1. amorphous Ga-Zn-O with Ga:Zn = 5:1, O atom (bonded to 3 Ga; 2.73 Å from the defect) at an O vacancy with one H 2.1 Å away (charge -1; as H on metal; the missing O was bonded to 3 Ga; the metals nearest to the vacant site are Ga at 1.5 Å, Ga at 1.6 Å, Ga at 2.1 Å, Ga at 3.2 Å and Zn at 3.3 Å): HSE06 on r2SCAN geometries (remark: such values missed their lab check; a learned potential made the glass; metals trap two of the electrons; the sign means little, as η is near 1) quadrupole coupling C_Q of ¹⁷O 5.63 MHz
2. amorphous Ga-Zn oxide (Ga:Zn = 1:1), O atom (bonded to 1 Ga and 2 Zn; 2.98 Å from the defect) at interstitial H (charge -1; as H on metal; nearest metals Zn at 1.7 Å, Zn at 1.7 Å, Zn at 2.8 Å, Zn at 3.1 Å and Ga at 3.2 Å): DFT-r2SCAN (remark: such values missed their lab check; a learned potential made the glass; usually not the lowest form at this charge; the sign means little, as η is near 1) quadrupole coupling C_Q of ¹⁷O 4.42 MHz, field-gradient asymmetry η 0.97
3. amorphous In-Ga-O with In:Ga = 1:5, O atom (bonded to 4 Ga at 1.90 to 2.08 Å), defect-free, quenched sample 7: r2SCAN with semicore states (remark: such values missed their lab check; a learned potential made the glass) quadrupole coupling C_Q of ¹⁷O 2.30 MHz
4. amorphous In-Ga-O with In:Ga = 1:2, O atom (bonded to 3 Ga; to 1 In and 3 Ga without the defect; 3.55 Å from the defect) at an O vacancy (charge +2; the missing O was bonded to 1 In and 2 Ga; nearest metals Ga at 2.1 Å, Ga at 2.2 Å, In at 2.9 Å, In at 3.3 Å and Ga at 3.4 Å): LAK on r2SCAN geometries (remark: such values missed their lab check; a learned potential made the glass) quadrupole coupling C_Q of ¹⁷O 5.24 MHz
5. amorphous In-Ga-Zn-O (In:Ga:Zn = 2:1:3), O atom (bonded to 4 Zn; 2.97 Å from the defect) at interstitial H (charge -1; as a hydroxyl; nearest metals Zn at 2.4 Å, Ga at 2.4 Å, Zn at 2.4 Å, Zn at 2.7 Å and Ga at 3.1 Å): DFT-r2SCAN (remark: such values missed their lab check; a learned potential made the glass; it may ionize in a larger cell; metals trap two of the electrons, and in HSE06 such forms are almost never as stable as charge +1) quadrupole coupling C_Q of ¹⁷O 2.68 MHz, field-gradient asymmetry η 0.23
6. amorphous Ga-Zn-O with Ga:Zn = 1:5, O atom (bonded to 3 Ga; 3.03 Å from the defect) at an O vacancy holding one H (charge +1; as H on metal; the missing O was bonded to 1 Ga and 3 Zn; nearest metals Ga at 1.8 Å, Zn at 2.1 Å, Zn at 2.6 Å, Zn at 2.8 Å and Ga at 3.2 Å): LAK on r2SCAN geometries (remark: such values missed their lab check; a learned potential made the glass) quadrupole coupling C_Q of ¹⁷O 4.25 MHz
7. amorphous In-Ga-Zn-O (In:Ga:Zn = 1:3:2), O atom (bonded to 1 In, 1 Ga and 1 Zn; 2.86 Å from the defect) at an O vacancy (charge 0; the missing O was bonded to 2 Ga and 1 Zn; nearest metals Ga at 1.5 Å, Ga at 1.6 Å, Zn at 1.9 Å, Ga at 3.5 Å and Zn at 3.5 Å): DFT-r2SCAN (remark: such values missed their lab check; a learned potential made the glass) quadrupole coupling C_Q of ¹⁷O -3.21 MHz, field-gradient asymmetry η 0.85
8. amorphous In-Ga oxide (In:Ga = 2:1), O atom (bonded to 1 In and 2 Ga at 1.88 to 2.11 Å), defect-free, quenched sample 3: r2SCAN with semicore states (remark: such values missed their lab check; a learned potential made the glass) quadrupole coupling C_Q of ¹⁷O 4.54 MHz